Simulation summary

YAsTe (space group Pnma)
functional: HSE
calculated bandgap: 0.58 eV